r2SCAN+rVV10 predicts that Ca(NH2)2 (space group I41/amd) has a net magnetic moment μ of 0.00 Bohr magnetons per atom.
DFT (r2SCAN) gives hexagonal NaAgSc$_{2}$O$_{4}$ (space group P6$_{3}$/mmc, No. 194) a net magnetic moment μ of 0.00 Bohr magnetons per atom.
r2SCAN+rVV10 gives tetragonal K$_{2}$PtBr$_{4}$ (space group P4/mmm, No. 123) a net magnetic moment μ of 0.00 Bohr magnetons per atom.
r2SCAN+rVV10 gives hexagonal AuScS$_{2}$ (space group P6$_{3}$/mmc, No. 194) a net magnetic moment μ of 0.00 Bohr magnetons per atom.
DFT-PBE predicts that ZrRh2Te (space group P4/nmm) has a net magnetic moment μ of 0.00 Bohr magnetons per atom.
r2SCAN+rVV10 predicts that TlCu3O2 (space group P-3m1) has a net magnetic moment μ of 0.00 Bohr magnetons per atom.
DFT (r2SCAN) gives trigonal In$_{2}$Hf$_{4}$N$_{3}$ (space group P$\bar{3}$m1, No. 164) a net magnetic moment μ of 0.00 Bohr magnetons per atom.
r2SCAN+rVV10 predicts that hexagonal ThTe$_{2}$ (space group P$\bar{6}$2m, No. 189) has a net magnetic moment μ of 0.00 Bohr magnetons per atom.